We ran HSE12 on the (100) surface of Rh3In [Pmmn] (6.8 Å film) and found that its density of states within about 0.2 eV of the Fermi level is 0.523 states/eV per atom.
We ran PBEsol+DMFT on NiCu₆ [P1̄, No. 2] and found that its largest lasting moment of a d shell in the paramagnet is 0.155 μB, its largest instantaneous moment of a d shell is 0.969 μB and its mass enhancement of the quasiparticles is 1.295.
We ran HSE06 on ScCuSe₂(100) surface [C2/m, No. 12] (film thickness 12.5 Å) and found that its ionization potential is 5.30 eV.
We ran r2SCAN+rVV10 on the Zn_Ni defect (next to 6 Co and 6 Ni) in Co₃Ni₃Cu₄ [P3m1, No. 156] (16.7% Zn-doped) and found that its density of states within about 0.4 eV of the Fermi level is 0.676 states/eV per atom, its spin polarisation near the Fermi level is -52.43 %, its net spin moment of the cell is 13.27 μB and its largest spin moment on one atom is 1.980 μB.
When a (001) film of Ag4Cu5 (about 12 Å thick ({531} on the underlying cubic axes)) is calculated with HSE03, the computed band gap is 0.00 eV.
When the Ag_Au defect in Zr₂AuAl₂ [C2/m, No. 12] (1 out of 6) is calculated with PBEsol, the substitution energy is 1.10 eV.
When Ag2CdSiSe2Te2 [Fmm2] is calculated with HISS, the computed band gap is 1.22 eV.
When the neutral Ga_Pd defect (site 1 of 3) in La₂Pd₃NiGa₂ [P3m1, No. 156] (32 atoms/cell) is calculated with r2SCAN+rVV10, the density of states within about 0.4 eV of the Fermi level is 0.594 states/eV per atom.
We ran r2SCAN on LaPdGaAl2 [Imm2] and found that its formation energy is -0.75 eV per atom.
We ran LDA on CsLiHgF₆(112̄0) surface [P312, No. 149] (film thickness 8.2 Å) (remark: doubtful: the cells may differ in a second way, such as a distortion that only some of them made, so their differences needn't come from the stated change) and found that its electron affinity is 7.54 eV.
When Ga₄Al₆P₂Sb₃As₅ [C2, No. 5] is calculated with HSE06, the computed band gap is 1.64 eV.
We ran PET-MAD-S 1.6 (machine-learned potential) on MgY₂Sc [P4/mmm, No. 123] and found that its shear modulus (Hill average) is 14.52 GPa, its Young's modulus (Hill average) is 38.75 GPa, its elastic constant C11 is 60.88 GPa, its elastic constant C12 is 22.27 GPa, its elastic constant C13 is 38.15 GPa and its elastic constant C33 is 38.38 GPa.
When NbV₄Ru [Amm2, No. 38] is calculated with r2SCAN, the mean distance from V to its 8 nearest neighbours is 2.627 Å.
We ran LDA on a neutral In vacancy (site 3 of 4) in In6N5As [Cm] (36-atom cell, from the pure elements) (remark: doubtful: it includes the strain energy of another functional's geometry) and found that its formation energy is 2.48 eV.
We ran PET-OMat-S (machine-learned potential) on HfTa₄Si₃ [I4/mcm, No. 140] and found that its formation energy is -0.53 eV per atom.
We ran r2SCAN+SOC on the (110) surface of TaRh2Al [P4/mmm] (6.1 Å film) (remark: doubtful) and found that its density of states within about 0.2 eV of the Fermi level is 0.630 states/eV per atom.
We ran HSE06 on the neutral Al_Cu defect (next to 4 Al and 8 Pt) in RuPt₄Cu₂Al [P4/mmm, No. 123] (32 atoms/cell) and found that its density of states within about 0.4 eV of the Fermi level is 0.486 states/eV per atom.
We ran HSE06 on Mn₂Fe₃Ni₂(100) surface [C2/m, No. 12] (film thickness 14.8 Å) (remark: not the ground state; doubtful) and found that its work function is 4.09 eV.
We ran HSE06 on TiVO₄(010) surface [P2₁/m, No. 11] (film thickness 7.3 Å) and found that its ionization potential is 6.62 eV.
We ran PET-MAD-S 1.6 (machine-learned potential) on the neutral Zr_Ru defect in Zr₂RuZn₃ [R3̄m, No. 166] (24-atom host supercell, chemical potentials taken from the elemental phases) and found that its formation energy is 1.32 eV.
We ran MACE-MPA-0 (machine-learned potential) on Cs₂SrPb₂Se₄ [C2/m, No. 12] and found that its shear modulus (Hill average) is 6.58 GPa, its Young's modulus (Hill average) is 16.90 GPa, its Poisson's ratio (Hill average) is 0.283, its longitudinal speed of sound in a polycrystal is 2.060 km/s, its transverse speed of sound in a polycrystal is 1.133 km/s and its elastic Debye temperature is 110.9 K.
When the (101) surface of Hf5Ru4Co [P4/mmm] (12.5 Å film) is calculated with HSE06 (remark: doubtful: it includes the strain energy of another functional's geometry), the surface energy is 2.77 J/m².
When the neutral Kᵢ defect in KCuSe [P6₃/mmc, No. 194] (24 atoms/cell) is calculated with r2SCAN, the largest shift of a host atom is 0.529 Å.
When As₂SO [P1̄, No. 2] is calculated with HSE06+D3(BJ), the formation energy is -0.35 eV per atom.